DFT results

* La7Os4C9 (space group C2/m), r2SCAN structure, axes b < c < a: r2SCAN meta-GGA vF (Fermi-surface average) 1.98 ×10⁵ m/s
* RhTi2 (space group I4/mmm), r2SCAN structure: DFT (PBEsol) vF (Fermi-surface average) 4.61 ×10⁵ m/s
* Al2Pt3Sr (space group P6/mmm), r2SCAN structure: DFT (PBEsol) vF (Fermi-surface average) 9.75 ×10⁵ m/s
* Lu2Mo2C3 (space group C2/m), r2SCAN structure, axes b < c < a: DFT (PBEsol) vF (Fermi-surface average) 3.92 ×10⁵ m/s
* Ga2Nb3 (space group P4/mbm), r2SCAN structure: r2SCAN with spin–orbit coupling vF (Fermi-surface average) 4.99 ×10⁵ m/s
* shandite Sn2Ni3S2, r2SCAN structure: r2SCAN with spin–orbit coupling vF (Fermi-surface average) 4.45 ×10⁵ m/s
* BaRh2P2 (space group I4/mmm), r2SCAN structure: r2SCAN meta-GGA vF (Fermi-surface average) 4.99 ×10⁵ m/s
* YB2C2 (space group P4/mbm), r2SCAN structure: r2SCAN meta-GGA vF (Fermi-surface average) 8.26 ×10⁵ m/s
* C40 niobium digermanide, r2SCAN structure: HSE06 hybrid DFT vF (Fermi-surface average) 4.77 ×10⁵ m/s
* Ta3AlC2 (space group P63/mmc), r2SCAN structure: r2SCAN with spin–orbit coupling vF (Fermi-surface average) 3.94 ×10⁵ m/s
* lanthanum ditelluride (space group Pma2), r2SCAN structure, axes b < a < c: r2SCAN with spin–orbit coupling (remark: without dispersion, so weakly bound layers or chains may lie too far apart; its Fermi surface is small, so slight doping could change this greatly) vF (Fermi-surface average) 3.96 ×10⁵ m/s
* SnNb3S6 (space group P63/mcm), r2SCAN structure: HSE06 hybrid DFT vF (Fermi-surface average) 4.57 ×10⁵ m/s